Relaxed structures from a DFT study of Al on Hf's site near the interface of amorphous HfO2 on amorphous SiO2

They can include metastable forms and reference structures, such as a clean host or a free molecule. Learned potentials proposed many of the starting structures, and made any amorphous part.

A periodic cell (AlHf39O150Si35, charge -1), relaxed in r2SCAN:
225
Lattice="11 0 0 0 11 0 0 0 24.3671" pbc="T T T"
O 6.981 3.642 0.035
Al 3.385 0.337 0.181
Si 7.995 2.374 0.176
Hf 7.849 7.383 0.177
O 1.175 3.379 0.548
O 0.818 8.833 0.59
O 7.059 1.24 0.948
Hf 4.207 7.492 0.908
O 1.849 0.344 1.148
O 9.298 2.84 1.062
Hf 10.575 4.719 1.134
O 6.103 8.002 1.246
O 8.938 8.666 1.405
Hf 0.019 10.528 1.393
O 8.633 5.834 1.467
Hf 7.372 10.129 1.55
O 4.063 0.909 1.813
O 9.121 0.149 1.973
Hf 2.321 2.2 2.038
O 3.206 8.967 2.127
O 0.615 5.928 2.303
O 3.367 6.507 2.472
O 4.207 3.344 2.561
Hf 5.696 1.932 2.72
O 0.239 1.425 2.812
O 5.827 10.766 2.898
O 7.404 3.021 2.965
O 0.213 9.184 2.994
Hf 9.285 1.911 3.067
O 9.836 4.151 3.211
Hf 7.913 4.984 3.203
Hf 1.727 7.705 3.213
O 1.582 3.515 3.407
Hf 9.388 8.303 3.389
O 7.579 9.162 3.365
Hf 3.706 10.428 3.374
O 5.995 5.495 3.646
Hf 4.023 5.055 3.711
O 2.594 1.035 3.86
O 8.178 0.62 4.317
Hf 0.411 5.032 4.323
O 8.356 6.681 4.326
O 10.925 7.13 4.414
O 2.212 5.978 4.649
O 5.448 1.649 4.668
O 2.622 8.754 4.657
Hf 6.63 10.134 4.844
Hf 1.173 1.995 4.948
O 10.034 2.319 5.11
O 4.627 10.15 5.13
O 9.342 9.113 5.312
O 3.889 3.843 5.356
O 6.146 8.196 5.448
O 7.664 4.424 5.457
O 0.315 0.177 5.594
O 4.509 6.273 5.585
Hf 6.576 6.246 5.674
O 1.276 3.863 5.826
Hf 9.229 0.32 6.012
O 10.2 5.302 6.025
Hf 4.114 8.358 6.128
Hf 9.856 7.317 6.203
Hf 4.484 2.164 6.34
Hf 9.12 3.603 6.539
O 2.451 1.608 6.586
Hf 2.763 5.138 6.595
O 7.327 10.633 6.675
O 8.417 1.809 7.114
O 8.069 6.802 7.06
O 0.487 8.034 7.145
Hf 0.884 10.07 7.11
O 2.812 9.693 7.373
O 4.919 0.519 7.524
O 3.186 6.997 7.479
O 5.947 2.852 7.597
O 9.869 10.301 7.706
O 5.104 8.724 7.898
O 0.035 3.014 8.009
O 3.438 3.651 7.953
O 1.268 5.499 8.038
O 5.845 5.739 8.077
Hf 6.813 0.949 8.207
Hf 1.854 2.207 8.479
O 8.83 4.224 8.453
O 0.945 0.403 8.621
Hf 1.688 7.412 8.8
Hf 7.809 6.002 8.926
Hf 4.051 10.31 8.951
Hf 5.137 3.978 9.232
Hf 10.843 4.602 9.222
O 9.798 6.46 9.285
Hf 4.922 7.337 9.322
O 3.354 1.245 9.5
O 8.466 1.079 9.618
O 0.439 8.915 9.625
O 6.133 10.419 9.582
O 3.208 8.461 9.682
Hf 10.157 10.736 9.677
O 6.957 7.554 9.816
O 3.822 5.751 9.922
O 5.991 2.165 10.051
O 6.911 4.584 10.178
O 1.418 3.516 10.265
O 1.095 6.259 10.51
Hf 8.004 2.862 10.557
O 9.079 9.236 10.631
O 9.862 3.668 10.88
Hf 10.427 7.642 10.913
O 4.023 3.609 11.011
Hf 7.081 9.324 10.977
O 10.893 0.886 11.06
O 5.152 8.299 11.294
O 3.919 10.554 11.263
Hf 4.23 1.639 11.379
Hf 2.612 5.035 11.424
Hf 0.301 2.583 11.864
O 9.021 6.61 11.967
Si 4.207 9.274 12.202
O 7.359 10.85 12.167
O 2.4 1.859 12.329
O 7.885 2.392 12.427
O 0.368 7.954 12.591
O 5.456 1.538 12.908
Si 7.02 1.154 13.043
O 1.033 4.326 12.954
O 3.494 5.885 12.98
O 7.288 8.194 12.999
O 2.962 8.662 13.033
Si 8.428 7.059 13.374
O 5.231 9.724 13.414
O 0.335 1.866 13.745
Si 1.869 1.406 13.826
O 2.022 10.838 14.012
Si 0.084 7.635 14.135
O 7.733 5.883 14.232
Si 6.177 8.651 14.154
O 9.649 4.153 14.265
Si 4.324 6.026 14.348
O 9.483 7.828 14.349
Si 0.247 4.568 14.396
O 5.365 7.289 14.403
Si 2.358 9.332 14.396
O 7.459 0.887 14.579
O 5.074 4.599 14.586
O 0.434 6.149 14.62
O 2.795 2.17 14.888
O 1.025 8.637 14.974
Si 8.421 4.746 15.169
O 7.047 9.357 15.322
O 3.451 9.302 15.589
O 3.453 6.279 15.711
O 7.223 3.798 15.753
O 0.725 3.894 15.784
Si 7.647 10.835 15.768
Si 5.602 3.91 15.962
O 4.934 2.462 16.284
O 9.181 10.894 16.315
Si 3.382 2.005 16.382
O 9.167 5.396 16.445
O 0.273 1.469 16.837
O 3.076 0.515 16.898
O 6.77 0.276 17.043
Si 0.879 2.975 17.097
Si 3.353 9.944 17.072
O 5.069 4.847 17.195
Si 4.178 6.217 17.169
O 2.481 2.93 17.366
O 5.261 7.396 17.416
Si 9.991 0.693 17.482
O 4.718 9.874 17.86
Si 8.897 5.733 17.996
O 2.321 9.07 17.956
O 7.544 6.538 18.123
O 9.121 1.857 18.236
Si 6.162 10.389 18.231
O 3.06 6.473 18.309
O 0.135 3.521 18.438
O 10.118 6.609 18.548
O 7.014 9.042 18.531
Si 6.402 7.538 18.563
O 10.406 10.67 18.665
O 8.686 4.373 18.834
Si 2.56 7.862 19.028
Si 9.681 3.138 19.075
O 6.035 0.292 19.534
O 1.188 7.548 19.745
Si 10.632 7.269 19.925
O 5.867 7.131 20.036
O 3.604 8.363 20.167
O 9.881 8.667 20.24
Si 9.94 10.272 20.175
O 8.464 10.828 20.519
Si 7.046 0.562 20.744
O 9.721 2.883 20.687
O 7.242 2.154 20.796
Si 4.702 7.591 21.081
O 10.378 6.251 21.157
O 10.993 10.918 21.22
Si 8.403 2.881 21.645
O 3.965 6.316 21.739
O 7.862 4.348 22.032
O 6.315 0.086 22.082
O 5.392 8.587 22.158
O 5.208 4.188 22.542
O 1.097 1.904 22.604
O 0.786 7.819 22.583
Si 0.564 0.349 22.671
O 2.558 4.209 22.702
Si 10.515 6.793 22.692
Si 3.913 5.134 22.86
O 8.571 2.048 23.044
Si 5.877 9.869 23.03
O 1.883 10.347 22.997
Si 6.664 4.601 23.112
O 9.182 7.557 23.124
Si 1.971 2.936 23.508
O 6.696 6.128 23.543
Si 1.635 8.766 23.582
O 10.729 5.568 23.752
O 3.108 8.207 23.803
O 10.549 0.112 23.879
O 7.197 9.476 23.924
O 4.731 10.396 24.026
O 3.18 2.077 24.175
O 4.036 5.717 24.349

A periodic cell (AlHf39O150Si35, charge +1), relaxed in r2SCAN:
225
Lattice="11 0 0 0 11 0 0 0 24.3671" pbc="T T T"
O 6.963 3.636 0.041
Al 3.379 0.34 0.175
Si 7.983 2.373 0.167
Hf 7.822 7.378 0.174
O 0.735 8.852 0.535
O 1.161 3.375 0.587
O 7.047 1.237 0.95
Hf 4.194 7.495 0.911
O 1.839 0.329 1.142
O 9.281 2.841 1.068
Hf 10.537 4.711 1.119
O 6.089 7.994 1.256
O 8.939 8.668 1.393
Hf 10.991 10.563 1.405
O 8.621 5.842 1.476
Hf 7.356 10.139 1.539
O 4.044 0.901 1.824
O 9.102 0.158 1.981
Hf 2.304 2.176 2.052
O 3.175 8.961 2.123
O 0.603 5.892 2.314
O 3.365 6.504 2.482
O 4.167 3.341 2.572
Hf 5.679 1.936 2.713
O 0.227 1.411 2.804
O 5.822 10.764 2.902
O 7.39 3.019 2.976
O 0.23 9.165 2.96
Hf 9.257 1.918 3.082
O 9.819 4.136 3.216
Hf 7.898 4.989 3.212
Hf 1.74 7.687 3.246
O 7.581 9.15 3.346
Hf 9.386 8.288 3.377
Hf 3.71 10.409 3.38
O 1.549 3.46 3.508
Hf 4.031 5.057 3.72
O 5.989 5.498 3.668
O 2.563 0.986 3.861
O 8.169 0.614 4.327
Hf 0.377 5.037 4.307
O 8.374 6.674 4.327
O 10.939 7.138 4.415
O 5.418 1.669 4.655
O 2.205 5.947 4.658
O 2.659 8.74 4.658
Hf 6.641 10.116 4.842
Hf 1.155 1.906 4.979
O 10.04 2.294 5.115
O 4.639 10.161 5.146
O 9.323 9.105 5.299
O 3.848 3.839 5.358
O 7.667 4.429 5.462
O 6.149 8.186 5.458
O 0.309 0.119 5.627
O 4.502 6.271 5.603
Hf 6.578 6.233 5.72
O 1.28 3.847 5.842
Hf 9.221 0.298 6.027
O 10.214 5.291 6.01
Hf 9.868 7.324 6.204
Hf 4.133 8.375 6.152
Hf 4.483 2.166 6.345
Hf 9.118 3.591 6.545
O 2.452 1.601 6.594
Hf 2.813 5.182 6.621
O 7.314 10.635 6.677
O 8.431 1.801 7.13
O 8.092 6.806 7.061
O 0.5 8.036 7.137
Hf 0.864 10.072 7.202
O 2.801 9.699 7.415
O 4.92 0.524 7.534
O 3.229 7.012 7.514
O 5.952 2.849 7.594
O 9.836 10.292 7.731
O 0.091 3.108 7.833
O 3.456 3.662 7.945
O 5.116 8.744 7.915
O 1.289 5.523 8.004
O 5.878 5.747 8.047
Hf 6.816 0.956 8.229
O 8.867 4.234 8.448
Hf 1.891 2.222 8.508
O 0.876 0.487 8.649
Hf 1.701 7.43 8.81
Hf 7.828 6.019 8.937
Hf 4.076 10.302 8.986
Hf 5.149 3.985 9.25
Hf 10.857 4.643 9.212
O 9.828 6.48 9.258
Hf 4.935 7.335 9.336
O 3.368 1.247 9.487
O 8.47 1.109 9.628
O 0.456 8.944 9.594
O 6.151 10.431 9.594
O 3.221 8.459 9.7
Hf 10.117 10.771 9.716
O 6.971 7.568 9.808
O 3.856 5.74 9.925
O 5.996 2.179 10.051
O 1.403 3.499 10.215
O 6.922 4.599 10.171
O 1.102 6.244 10.48
Hf 8.006 2.88 10.587
O 9.085 9.243 10.646
O 9.878 3.674 10.845
Hf 10.434 7.662 10.91
O 4.014 3.603 11.007
Hf 7.086 9.327 11.014
O 10.862 0.877 11.117
O 5.16 8.302 11.283
O 3.931 10.557 11.256
Hf 4.231 1.639 11.407
Hf 2.624 5.038 11.451
Hf 0.302 2.587 11.879
O 9.016 6.621 11.918
Si 4.216 9.272 12.204
O 7.384 10.882 12.154
O 2.392 1.864 12.319
O 7.89 2.419 12.45
O 0.395 7.919 12.572
O 5.468 1.547 12.909
O 1.056 4.335 12.936
O 3.515 5.894 12.973
O 7.301 8.198 12.991
O 2.97 8.666 13.025
Si 7.035 1.166 13.061
Si 8.435 7.047 13.346
O 5.261 9.726 13.393
Si 1.873 1.41 13.833
O 0.344 1.891 13.754
O 2.017 10.84 13.981
Si 0.102 7.621 14.126
O 9.672 4.163 14.242
O 7.74 5.862 14.185
Si 6.194 8.653 14.16
O 9.498 7.804 14.314
Si 0.269 4.566 14.399
Si 4.342 6.027 14.354
O 5.38 7.294 14.396
Si 2.358 9.339 14.387
O 7.463 0.887 14.588
O 5.084 4.598 14.577
O 0.473 6.145 14.617
O 2.817 2.165 14.878
O 1.021 8.646 14.954
Si 8.432 4.744 15.147
O 7.065 9.36 15.321
O 3.454 9.311 15.571
O 7.238 3.795 15.732
O 3.466 6.282 15.708
O 0.739 3.887 15.781
Si 7.666 10.835 15.779
Si 5.618 3.905 15.954
O 4.955 2.454 16.269
O 9.206 10.897 16.302
Si 3.403 2.004 16.379
O 9.169 5.413 16.417
O 0.296 1.465 16.84
O 3.085 0.516 16.893
O 6.8 0.272 17.061
Si 0.9 2.972 17.101
Si 3.359 9.946 17.06
O 5.08 4.84 17.186
Si 4.185 6.207 17.172
O 2.504 2.935 17.357
O 5.268 7.384 17.43
Si 10.008 0.694 17.476
O 4.735 9.863 17.825
O 2.329 9.067 17.942
Si 8.911 5.738 17.974
O 7.559 6.54 18.129
O 9.137 1.858 18.229
Si 6.167 10.382 18.232
O 3.06 6.466 18.306
O 0.157 3.517 18.442
O 10.138 6.617 18.519
O 7.016 9.038 18.549
Si 6.413 7.531 18.571
O 10.402 10.664 18.662
O 8.71 4.38 18.816
Si 2.566 7.861 19.014
Si 9.695 3.14 19.064
O 6.01 0.28 19.538
O 1.198 7.561 19.756
Si 10.638 7.278 19.895
O 5.881 7.122 20.05
O 3.612 8.363 20.155
O 9.879 8.663 20.242
Si 9.92 10.27 20.163
O 8.446 10.82 20.521
Si 7.026 0.552 20.74
O 9.711 2.884 20.681
O 7.222 2.144 20.808
O 10.382 6.243 21.129
Si 4.699 7.58 21.067
O 10.965 10.926 21.222
Si 8.393 2.874 21.633
O 3.943 6.314 21.732
O 7.849 4.341 22.036
O 6.298 0.07 22.087
O 5.358 8.56 22.188
O 1.07 1.921 22.628
O 5.185 4.181 22.552
O 0.722 7.844 22.581
Si 0.54 0.37 22.656
O 2.533 4.222 22.732
Si 10.481 6.768 22.662
Si 3.897 5.137 22.848
O 8.57 2.049 23.045
Si 5.855 9.855 23.025
O 1.862 10.362 22.981
Si 6.648 4.587 23.107
O 9.144 7.53 23.096
Si 1.952 2.946 23.531
O 6.685 6.116 23.549
Si 1.6 8.794 23.546
O 10.711 5.564 23.741
O 3.044 8.201 23.825
O 10.536 0.119 23.882
O 7.176 9.462 23.931
O 4.714 10.371 24.043
O 3.159 2.082 24.2
O 4.029 5.742 24.337

A periodic cell (AlHf39O150Si35, charge +2, net moment 1 μB), relaxed in r2SCAN:
225
Lattice="11 0 0 0 11 0 0 0 24.3671" pbc="T T T"
O 6.951 3.669 0.087
Hf 8.006 7.372 0.087
O 5.147 10.198 0.071
Si 7.934 2.365 0.16
O 0.682 8.871 0.507
O 1.1 3.287 0.615
Al 3.466 10.493 0.664
O 1.846 0.304 0.916
O 6.99 1.239 0.94
Hf 4.308 7.658 0.869
O 9.241 2.804 1.067
Hf 10.518 4.637 1.109
O 6.215 7.987 1.262
Hf 10.878 10.543 1.321
O 8.989 8.691 1.38
O 8.677 5.812 1.462
Hf 7.239 10.041 1.484
O 4.012 0.829 1.892
O 9.005 0.115 1.99
Hf 2.29 2.093 2.012
O 3.381 9.265 2.075
O 0.619 5.872 2.283
O 4.134 3.379 2.485
O 3.447 6.716 2.466
Hf 5.653 1.947 2.617
O 0.2 1.341 2.72
O 7.374 2.99 3.005
O 0.248 9.191 2.968
O 5.871 10.77 2.997
Hf 9.227 1.86 3.057
O 9.814 4.098 3.217
Hf 7.908 4.975 3.181
Hf 1.711 7.737 3.252
Hf 9.386 8.306 3.349
O 7.556 9.086 3.303
O 1.53 3.413 3.515
Hf 4.028 5.113 3.63
Hf 3.819 10.502 3.63
O 5.992 5.493 3.655
O 2.48 0.937 3.851
Hf 0.38 5.041 4.234
O 8.415 6.648 4.302
O 8.184 0.583 4.38
O 10.978 7.169 4.39
O 5.223 1.682 4.549
O 2.221 5.965 4.593
O 2.807 8.781 4.586
Hf 6.761 10.044 4.869
Hf 1.119 1.878 4.971
O 10.04 2.26 5.11
O 3.883 3.91 5.301
O 9.237 9.109 5.307
O 4.771 10.214 5.369
O 7.663 4.409 5.458
O 6.186 8.15 5.487
O 4.501 6.302 5.587
O 0.319 0.094 5.691
Hf 6.581 6.191 5.721
O 1.306 3.852 5.795
O 10.241 5.291 5.957
Hf 9.239 0.32 6.074
Hf 9.863 7.314 6.171
Hf 4.185 8.373 6.186
Hf 4.457 2.25 6.275
Hf 9.145 3.607 6.522
O 2.475 1.632 6.551
Hf 2.847 5.229 6.585
O 7.301 10.669 6.746
O 8.111 6.785 7.044
O 0.49 8.041 7.114
O 8.455 1.833 7.161
Hf 0.85 10.065 7.292
O 2.794 9.678 7.44
O 4.872 0.53 7.548
O 3.27 7.015 7.536
O 5.926 2.799 7.591
O 0.148 3.116 7.778
O 9.833 10.333 7.787
O 3.475 3.704 7.898
O 1.299 5.539 7.948
O 5.901 5.747 8.027
O 5.136 8.768 7.958
Hf 6.866 0.983 8.276
O 8.908 4.262 8.416
Hf 1.904 2.25 8.474
O 0.927 0.515 8.723
Hf 1.698 7.419 8.793
Hf 7.86 6.036 8.936
Hf 4.061 10.227 9.047
Hf 10.886 4.644 9.181
O 9.865 6.494 9.231
Hf 5.16 3.991 9.252
Hf 4.959 7.315 9.35
O 3.506 1.253 9.367
O 0.466 8.956 9.573
O 6.148 10.47 9.623
O 8.482 1.139 9.656
O 3.216 8.42 9.723
O 6.989 7.586 9.799
Hf 10.126 10.794 9.774
O 3.897 5.725 9.94
O 6.03 2.209 10.064
O 1.424 3.483 10.18
O 6.941 4.617 10.153
O 1.125 6.223 10.446
Hf 8.025 2.914 10.627
O 9.102 9.259 10.673
O 9.902 3.703 10.831
Hf 10.431 7.655 10.898
O 4.015 3.597 10.991
Hf 7.097 9.345 11.038
O 10.834 0.892 11.185
O 3.885 10.565 11.24
O 5.163 8.336 11.259
Hf 4.26 1.643 11.389
Hf 2.642 5.051 11.481
Hf 0.326 2.619 11.882
O 8.967 6.64 11.858
Si 4.198 9.278 12.194
O 7.399 10.902 12.178
O 2.408 1.886 12.288
O 7.888 2.447 12.478
O 0.41 7.809 12.552
O 5.465 1.561 12.89
O 1.071 4.364 12.946
O 3.543 5.902 12.991
O 7.281 8.211 12.989
O 2.937 8.667 12.976
Si 7.034 1.188 13.081
Si 8.407 7.036 13.308
O 5.245 9.737 13.372
Si 1.899 1.435 13.816
O 0.376 1.943 13.756
O 2.008 10.859 13.915
O 7.722 5.842 14.137
Si 0.093 7.584 14.118
Si 6.184 8.683 14.17
O 9.681 4.188 14.263
O 9.488 7.769 14.267
Si 2.31 9.352 14.33
Si 0.282 4.562 14.434
Si 4.355 6.044 14.391
O 5.38 7.322 14.427
O 7.396 0.937 14.622
O 5.101 4.618 14.609
O 0.498 6.141 14.669
O 2.857 2.177 14.854
O 0.964 8.684 14.894
Si 8.435 4.783 15.158
O 7.057 9.411 15.314
O 3.405 9.304 15.5
O 3.47 6.291 15.739
O 7.254 3.84 15.777
O 0.732 3.863 15.811
Si 7.682 10.874 15.791
Si 5.63 3.919 15.988
O 9.25 10.956 16.2
O 4.983 2.451 16.268
Si 3.426 2.01 16.366
O 9.165 5.522 16.395
O 3.088 0.519 16.854
O 0.334 1.435 16.891
Si 3.38 9.95 16.982
Si 0.921 2.951 17.138
O 6.933 0.291 17.152
O 5.05 4.824 17.222
Si 4.153 6.191 17.221
O 2.53 2.936 17.351
Si 9.994 0.692 17.453
O 5.231 7.354 17.535
O 4.835 9.857 17.564
O 2.396 9.096 17.926
Si 8.931 5.799 17.969
O 9.148 1.876 18.206
O 7.552 6.546 18.163
Si 6.164 10.376 18.221
O 3 6.466 18.329
O 0.187 3.494 18.486
O 10.134 6.702 18.537
Si 6.407 7.521 18.634
O 6.984 9.031 18.596
O 10.238 10.584 18.611
O 8.755 4.413 18.762
Si 2.58 7.901 19.013
Si 9.694 3.152 19.056
O 5.817 0.232 19.533
O 1.199 7.71 19.767
Si 10.658 7.336 19.921
O 5.931 7.133 20.145
O 3.669 8.386 20.13
Si 9.744 10.281 20.129
O 9.873 8.687 20.36
O 8.217 10.706 20.442
Si 6.849 0.501 20.731
O 9.594 2.905 20.67
O 7.101 2.083 20.811
O 10.62 0.193 21.14
O 10.508 6.232 21.108
Si 4.687 7.57 21.085
Si 8.272 2.852 21.605
O 3.873 6.289 21.654
O 7.712 4.314 22.005
O 6.155 0.002 22.106
O 5.258 8.49 22.327
Si 0.349 0.367 22.558
O 1.053 1.867 22.605
O 1.427 10.134 22.595
O 5.101 4.241 22.714
Si 10.705 6.58 22.675
O 2.501 4.192 22.819
O 1.124 7.404 22.783
Si 3.804 5.203 22.855
O 8.47 2.049 23.027
Si 5.964 9.751 23.076
Si 6.609 4.62 23.155
O 9.463 7.456 23.186
Si 1.861 2.896 23.539
Si 1.522 8.79 23.507
O 6.723 6.153 23.573
O 10.719 5.275 23.656
O 7.382 9.345 23.791
O 10.433 0.214 23.875
O 3.082 8.873 24.016
O 3.862 6.03 24.241
O 3.081 2.031 24.277

A periodic cell (AlHf39O150Si35, net moment 1 μB), relaxed in r2SCAN:
225
Lattice="11 0 0 0 11 0 0 0 24.3671" pbc="T T T"
O 3.195 2.285 0.04
O 5.102 10.174 0.048
O 6.925 3.644 0.062
Hf 7.993 7.344 0.107
Si 7.926 2.355 0.166
O 0.602 8.826 0.443
O 1.055 3.288 0.587
Al 3.432 10.451 0.686
O 7.004 1.215 0.937
Hf 4.307 7.617 0.887
O 1.834 0.221 1.031
O 9.227 2.8 1.068
Hf 10.534 4.61 1.104
O 6.214 7.965 1.261
Hf 10.931 10.509 1.31
O 8.975 8.653 1.38
O 8.654 5.793 1.464
Hf 7.274 10.031 1.497
O 4.045 0.782 1.883
Hf 2.339 2.072 1.917
O 9.038 0.096 1.975
O 3.396 9.198 2.086
O 0.617 5.865 2.28
O 4.197 3.35 2.548
O 3.46 6.656 2.471
Hf 5.665 1.91 2.653
O 0.205 1.355 2.787
O 0.271 9.136 2.944
O 7.38 2.973 3.005
O 5.895 10.739 2.988
Hf 9.242 1.838 3.053
O 9.829 4.083 3.208
Hf 7.916 4.949 3.192
Hf 1.735 7.697 3.263
Hf 9.408 8.267 3.342
O 7.583 9.063 3.308
O 1.566 3.426 3.491
Hf 3.819 10.47 3.613
Hf 4.042 5.058 3.664
O 6.007 5.478 3.676
O 2.533 0.934 3.859
Hf 0.387 5.022 4.233
O 8.444 6.622 4.302
O 8.202 0.559 4.362
O -0.001 7.142 4.404
O 5.268 1.638 4.591
O 2.231 5.947 4.605
O 2.786 8.758 4.602
Hf 1.132 1.863 4.91
Hf 6.768 10.019 4.864
O 10.043 2.257 5.121
O 3.892 3.881 5.339
O 9.28 9.075 5.29
O 4.785 10.144 5.312
O 7.695 4.395 5.452
O 6.215 8.113 5.486
O 0.32 0.077 5.637
O 4.51 6.276 5.6
Hf 6.587 6.163 5.726
O 1.315 3.834 5.765
O 10.259 5.272 5.972
Hf 9.243 0.31 6.062
Hf 9.88 7.3 6.173
Hf 4.203 8.35 6.177
Hf 4.477 2.18 6.328
Hf 9.159 3.587 6.537
O 2.451 1.613 6.567
Hf 2.846 5.205 6.59
O 7.351 10.629 6.717
O 8.126 6.76 7.047
O 8.443 1.816 7.146
O 0.505 8.03 7.124
Hf 0.869 10.063 7.229
O 2.81 9.685 7.412
O 3.264 7.007 7.525
O 4.921 0.558 7.554
O 5.96 2.874 7.569
O 0.114 3.119 7.827
O 9.849 10.281 7.753
O 3.458 3.683 7.925
O 5.148 8.752 7.935
O 1.301 5.534 7.971
O 5.893 5.754 8.034
Hf 6.815 0.964 8.215
O 8.883 4.246 8.438
Hf 1.889 2.232 8.472
O 0.884 0.496 8.659
Hf 1.719 7.43 8.799
Hf 7.844 6.022 8.933
Hf 4.084 10.322 8.972
Hf 5.161 3.986 9.221
Hf 10.877 4.643 9.188
O 9.84 6.484 9.262
Hf 4.948 7.348 9.349
O 3.354 1.262 9.489
O 8.478 1.111 9.638
O 0.469 8.943 9.591
O 6.159 10.449 9.605
O 3.234 8.463 9.704
Hf 10.126 10.788 9.725
O 6.99 7.578 9.81
O 3.864 5.753 9.924
O 6.002 2.194 10.038
O 1.412 3.515 10.212
O 6.929 4.607 10.159
O 1.119 6.249 10.462
Hf 8.011 2.888 10.578
O 9.102 9.258 10.661
O 9.88 3.691 10.838
Hf 10.438 7.662 10.897
O 4.022 3.621 10.993
Hf 7.098 9.346 11.009
O 10.866 0.891 11.136
O 3.933 10.572 11.243
O 5.176 8.318 11.291
Hf 4.218 1.658 11.381
Hf 2.636 5.053 11.44
Hf 0.306 2.616 11.864
O 8.995 6.647 11.911
Si 4.215 9.291 12.19
O 7.383 10.884 12.184
O 2.392 1.897 12.317
O 7.882 2.429 12.442
O 0.405 7.866 12.566
O 5.453 1.564 12.887
O 1.046 4.359 12.947
O 3.524 5.911 12.975
O 7.292 8.226 13.009
O 2.949 8.693 12.988
Si 7.015 1.186 13.057
Si 8.423 7.067 13.342
O 5.237 9.747 13.397
Si 1.866 1.445 13.825
O 0.34 1.936 13.754
O 1.984 10.869 13.956
Si 0.099 7.609 14.122
O 7.73 5.886 14.19
Si 6.182 8.69 14.168
O 9.659 4.186 14.27
O 9.498 7.811 14.306
Si 2.328 9.365 14.344
Si 0.263 4.569 14.415
Si 4.341 6.055 14.361
O 5.374 7.326 14.42
O 7.396 0.944 14.606
O 5.09 4.63 14.596
O 0.471 6.147 14.655
O 2.816 2.19 14.874
O 1.002 8.667 14.925
Si 8.431 4.791 15.172
O 7.039 9.417 15.332
O 3.424 9.338 15.523
O 3.452 6.301 15.711
O 0.718 3.883 15.804
O 7.237 3.852 15.781
Si 7.648 10.891 15.788
Si 5.612 3.938 15.976
O 9.206 10.973 16.245
O 4.952 2.479 16.273
Si 3.397 2.031 16.376
O 9.181 5.488 16.422
O 3.071 0.542 16.878
O 0.299 1.467 16.893
Si 3.356 9.972 17.008
O 6.857 0.319 17.125
Si 0.893 2.982 17.133
O 5.042 4.855 17.206
Si 4.145 6.22 17.186
O 2.501 2.957 17.364
Si 9.968 0.723 17.476
O 5.216 7.396 17.478
O 4.774 9.882 17.678
O 2.347 9.103 17.917
Si 8.908 5.816 17.979
O 7.514 6.552 18.097
O 9.122 1.912 18.221
Si 6.15 10.4 18.233
O 3.002 6.485 18.302
O 0.158 3.535 18.476
O 10.079 6.756 18.545
O 6.992 9.051 18.548
Si 6.39 7.548 18.585
O 10.252 10.634 18.639
O 8.731 4.45 18.807
Si 2.564 7.906 19.002
Si 9.676 3.185 19.075
O 5.863 0.242 19.561
O 1.194 7.661 19.751
Si 10.644 7.349 19.934
O 5.911 7.16 20.089
O 3.652 8.405 20.106
Si 9.797 10.327 20.173
O 9.925 8.73 20.382
O 8.26 10.723 20.479
O 9.609 2.926 20.683
Si 6.888 0.511 20.766
O 7.13 2.095 20.811
O 10.459 6.234 21.098
Si 4.681 7.593 21.06
O 10.69 0.239 21.159
Si 8.288 2.867 21.625
O 3.876 6.315 21.628
O 7.716 4.325 22.009
O 6.184 0.02 22.131
O 5.271 8.522 22.271
Si 0.437 0.397 22.588
O 1.207 1.851 22.63
O 5.094 4.256 22.648
O 1.469 10.118 22.594
O 2.455 4.256 22.75
Si 10.665 6.586 22.672
O 1.095 7.396 22.73
Si 3.785 5.207 22.82
O 8.48 2.049 23.03
Si 6.586 4.613 23.146
Si 5.958 9.755 23.086
O 9.414 7.464 23.155
Si 1.506 8.761 23.496
Si 1.985 2.927 23.574
O 6.7 6.142 23.572
O 10.673 5.293 23.658
O 7.368 9.337 23.801
O 10.486 0.244 23.875
O 3.055 8.807 24.036
O 3.869 6.017 24.213
